Calculated properties

We ran HSE06 on a regular near-interface Si-Si bond in SiO2/Si(001) after S addition (model 2) (1.9 Å from interface 1 on the Si side) (remark: one site in one model; one charge is only metastable; this method missed its lab check) and found that its E(+2/+1) − EV, with EV of Si is -0.11 eV.